transition-state theory on r²SCAN+rVV10 gives the reaction O-H* + GeH4 → O-GeH3* + H2 on amorphous HfO2 with 6.7 OH per nm² (1.19 nm² cell, gas at 10 Pa) (remark: this method missed its lab check on sticking probabilities; one patch of a glass that a learned potential made) a Arrhenius activation energy of the reaction from the adsorbed state (250 °C) of 1.46 eV, a log10 of the prefactor of the reaction from the adsorbed state in s⁻¹ (250 °C) of 10.3, a log10 of the rate constant of the reaction from the adsorbed state in s⁻¹ (250 °C) of -3.7, a log10 of the reverse rate constant in s⁻¹ (250 °C) of -0.6 and a log10 of the reaction probability per collision (250 °C) of -14.8. HSE06-D3(BJ)//r²SCAN+rVV10 gives the reaction O-H* + Hf(NMe2)4 → O-Hf(NMe2)3* + HNMe2 (Hf(NMe2)4 = tetrakis(dimethylamido)hafnium) at a full inhibitor layer of (dimethylamino)trimethylsilane (bound by SiMe3(NMe2) + H* → SiC3H9* + C2H7N; 3.4 per nm²), less one molecule per cell, on amorphous InGaZnO₄ surface bearing 6.9 OH groups per nm² (slab cell with a surface area of 1.16 nm²) (remark: not checked against measurements; one patch of a glass that a learned potential made; the slab has a lower form) a transition-state energy (relative to the separated reactants) of 0.28 eV, an activation barrier (from the adsorbed state) of 1.16 eV, a shift of the transition-state energy by the inhibitor (inhibited less uninhibited surface, each at its best site) of 2.25 eV, a reaction energy (from the separated reactants to the adsorbed products) of -0.37 eV and a reaction energy (from the separated reactants to the separated products) of -0.58 eV. non-spin-polarized r²SCAN+rVV10//rev-vdW-DF2 predicts that H₂O₂* dissociation to 2 OH* on Cu(111) (remark: the same calculation in rev-vdW-DF2 missed its lab check; these minima needn't be the lowest) has a forward barrier from the local minimum just before the transition state of 0.011 eV and a reverse barrier from the local minimum just after the transition state of 3.773 eV. r²SCAN-D4//ωB97X-D3(BJ) predicts that dissociative ionization of gas-phase YH₂ by electron impact to give YH⁺ + H + 2e⁻ (remark: not checked against measurements) has a thermochemical threshold energy at 0 K of 9.01 eV. rev-vdW-DF2 gives *WO₂I₂ → *WO₂I + *I on t-WSi₂(112) (tetragonal phase, Si-terminated) (remark: this method missed its lab check; the surface itself rearranges; the saddle is mainly another motion than the bond's breaking) an activation barrier from the adsorbed reactant of 0.14 eV. B3LYP-D4/C-PCM gives the third transition state in the aqueous cleavage of the Ti-O bond of Ti(OH)3-OTi(OH)3 (a cluster model of TiO2) by H2O2 (keeping its O-O bond) (3 further explicit waters, etchant at 1 mol/L, a path on which the metal first binds the new group; at this point: Ti-O forms and H transfer) a Ti-O distance (bond to the leaving group) of 1.902 Å, a magnitude of the imaginary frequency of 204 cm-1, a Ti-O distance (forming bond) of 1.986 Å and an angle between the forming bond and the bond to the leaving group of 134 degrees. r²SCAN+rVV10 predicts that wurtzite-structure AlN with 50% of its cation sites occupied by Sc ((0001) film, εxx = εyy = -3%, single SQS cell (Al₂₄Sc₂₄N₄₈)) has a mean Bader charge of Al of 2.49 e, a mean Bader charge of Sc of 1.87 e and a mean Bader charge of N of -2.18 e. RPBE//rev-vdW-DF2 gives the reaction Al(C2H5)2(acac)* → Al(C2H5)2* + acac* on Al/Ir-terminated IrAl(110) (acac: acetylacetonate) (remark: the barrier may be far too high, as the path may not begin at the reactant's lowest pose) an energy of the transition state relative to the gas-phase reactant of 1.15 eV. r2SCAN gives the 12 O atoms (those within 4 Å of the defect) at an O vacancy (charge +2; the missing O was bonded to 2 In and 1 Ga; nearest metals Ga at 1.8 Å, In at 2.5 Å, In at 2.6 Å, In at 2.9 Å and In at 3.4 Å) in amorphous In-Ga oxide (In:Ga = 2:1) (remark: not checked against measurements; a learned potential made the glass; includes a lasting rearrangement of the glass; without the cell's charged background, about 0.2 eV higher per unit of positive charge) a mean initial-state O 1s binding-energy shift (relative to the same atoms without the defect) of 0.19 eV. DD-r²SCAN predicts that a substitutional Zr impurity at the Al site (ZrAl) in w-AlN (net spin moment: 1 μB for charge 0, 2 μB for charge -1) (remark: such values missed their lab check) has an emission width at 0 K (hole capture at charge -1) of 0.51 eV. r²SCAN-D4//ωB97X-D3(BJ) predicts that the gas-phase dissociation SnF4(NHMe2) → SnF3(NHMe2) + F (remark: not checked against measurements) has a bond dissociation energy at 0 K of 4.77 eV. PBE0-D3(BJ)//ωB97X-D3(BJ) predicts that the gas-phase electron-impact dissociative ionization CuCl(PH₃) + e⁻ → PH₃⁺ + CuCl + 2e⁻ (remark: not checked against measurements) has a thermochemical threshold energy at 0 K of 11.49 eV. r²SCAN+rVV10//rev-vdW-DF2 gives fluorine adatom layer on the NiAl(110) surface exposing both aluminum and nickel (lateral cell area: 0.94 nm²) (remark: not checked against measurements; the surface itself rearranges; lies above a mixture of thinner and denser layers in rev-vdW-DF2; may be far too high, as forms that rebuild the surface were set aside) a mean formation energy per adsorbate (14.9 per nm², against F2(g)) of -3.98 eV. TASK predicts that V_O defect in the interface region of a-HfO₂ on a-InGa₃Zn₂O₈ (d_int = 0.2 Å (in a-HfO₂, from interface #1)) (remark: one site in one model; shallow levels aren't counted; includes a wider rearrangement of the stack; a lower structure may be missing) has a stable charge across the gap of amorphous InGa3Zn2O8 of 2 e. harmonic transition-state theory on rev-vdW-DF2 gives the reaction SiCl2I* → SiClI* + Cl* on Mo/Si-terminated tetragonal MoSi2(110) (remark: this method missed its lab check on barriers) a log10 of the forward rate constant in s⁻¹ (200 °C) of 11.8, a log10 of the forward rate constant in s⁻¹ (300 °C) of 12.0, a log10 of the forward rate constant in s⁻¹ (400 °C) of 12.1 and a log10 of the backward rate constant in s⁻¹ (300 °C, per site at unit coverages) of 11.9. r²SCAN+rVV10 gives the 10-cation-layer free-standing (112̄0) slab of hexagonal wurtzite ZnO (P63mc) (double-sided H₂O adsorption, 2 per side per 29 Å² cell) (remark: not checked against measurements; sensitive to the arrangement of H) a magnitude of the difference between its faces' vacuum levels of 0.03 eV and a change in ionisation energy from the bare film (from the bulk band edge, mean of both faces) of -0.57 eV.